{"compound": "SrCaZnBiAs", "space_group": "Cmc2_1", "method": "HSE06 hybrid DFT", "remark": "doubtful: it includes the strain energy of another functional's geometry", "mixing enthalpy with respect to Cmc21 SrCaZnAs2 and Cmc21 SrCaZnBi2 [meV atom⁻¹]": 5.073}